Computed values

r2SCAN gives CoNiPd2 (space group I4/mmm) an average volume per atom of 13 Å³/atom.